First-principles data

orthorhombic Fe4Co3NiB4 (Amm2, no. 38), neutral Fe-site vacancy (V_Fe) (site 2 of 3), 36-atom supercell by DFT-r2SCAN → mean density of states in a window of roughly ±0.4 eV centred on EF 0.552 states/eV per atom, near-EF spin polarization -52.14 %, net magnetic moment of the simulation cell (spin only) 39.04 μB, maximum local spin moment 2.747 μB
orthorhombic Ir3Rh2Cu2 (Imm2, no. 44) by DFT-PBEsol → mean density of states in a window of roughly ±0.4 eV centred on EF 1.073 states/eV per atom
trigonal Ga3N2As (P3m1, no. 156), neutral N-site vacancy (V_N) (site 3 of 4), 36-atom supercell by DFT-PBEsol → mean density of states in a window of roughly ±0.4 eV centred on EF 0.196 states/eV per atom
rhombohedral Ti2W2C3 (R3m, no. 160), neutral W antisite on the Ti site (W_Ti) (6-fold site), 28-atom supercell by MS1 → mean density of states in a window of roughly ±0.4 eV centred on EF 0.375 states/eV per atom
HfNi4Au (F-43m) by DFT (LDA) → mean density of states in a window of roughly ±0.4 eV centred on EF 0.747 states/eV per atom
trigonal Mg3Y3Pt2Al (P31m, no. 157), neutral Pt-site vacancy (V_Pt), 54-atom supercell by DFT-PBEsol → mean density of states in a window of roughly ±0.4 eV centred on EF 0.687 states/eV per atom
ZrNbNi2Ge4 (P4mm) by DFT (LDA) → mean density of states in a window of roughly ±0.4 eV centred on EF 0.631 states/eV per atom, maximum local spin moment 0.002 μB
MnFeZrSi2 (I-4m2), Mo substituting for Zr, 1 in 5 by TM → mean density of states in a window of roughly ±0.4 eV centred on EF 0.638 states/eV per atom, near-EF spin polarization -18.44 %, net magnetic moment of the simulation cell (spin only) 21.34 μB, maximum local spin moment 2.447 μB
rhombohedral ordered ScP0.5As0.5 (R-3m, no. 166) by DFT-r2SCAN → mean density of states in a window of roughly ±0.4 eV centred on EF 0.121 states/eV per atom
hexagonal Nb2CuC (P6_3/mmc, no. 194), substitutional Mo impurity at the Nb site (Mo_Nb), 1/16 substitution by SOGGA → mean density of states in a window of roughly ±0.4 eV centred on EF 0.657 states/eV per atom
rhombohedral Hf2V3Rh (R-3m, no. 166), neutral vanadium antisite on the Rh site, 24-atom supercell by DFT-HSE06 → mean density of states in a window of roughly ±0.4 eV centred on EF 0.925 states/eV per atom
Pd3Ni3Ag2Sn4 (P2/m), neutral Sn vacancy (site 2 of 2), 24-atom cell by DFT-PBEsol → mean density of states in a window of roughly ±0.4 eV centred on EF 0.518 states/eV per atom
trigonal Mo2V2S3Te5 (P3m1, no. 156) by DFT-HSE06 → mean density of states in a window of roughly ±0.4 eV centred on EF 0.140 states/eV per atom, near-EF spin polarization 3.22 %, maximum local spin moment 1.626 μB
CaYPd6 (P4/mmm), Sr substituting for Ca, 1 in 4 by DFT-PBEsol → mean density of states in a window of roughly ±0.4 eV centred on EF 0.763 states/eV per atom
orthorhombic Ti6WIr5 (Cmmm, no. 65), neutral Ir-site vacancy (V_Ir) (site 1 of 3), 36-atom supercell by DFT-PBEsol → mean density of states in a window of roughly ±0.4 eV centred on EF 0.701 states/eV per atom
monoclinic La2Cu2AsP (C2/m, no. 12) by BLYP → mean density of states in a window of roughly ±0.4 eV centred on EF 0.630 states/eV per atom